Computed values

Calculations on ZrHfC (R3m, rhombohedral) with PET-OMAD-S (machine-learned potential) yield a B0 of 123 GPa.

Calculations on AlTi2C MAX phase (+0.75% biaxial strain in the (0001) plane) with GGA-PBEsol yield an electronic DOS in a window of about ±0.2 eV centered on the Fermi energy of 0.337 states/eV per atom, an E_strain of 1.639 meV per atom and a mean in-plane normal stress in the tension-positive convention of 2.591 GPa.

With GGA-PBEsol, we obtain for Nb2RuZrN4 (P-6m2, hexagonal) an electronic DOS in a window of about ±0.2 eV centered on the Fermi energy of 0.472 states/eV per atom.

Calculations on AlBP2 (R3m) (-2% uniaxial strain along [11-20]) with WC (remark: doubtful: the gap is so narrow that the bands may be crossed or inverted) yield a calculated smallest valence-to-conduction band gap at the same k-point of 1.339 eV.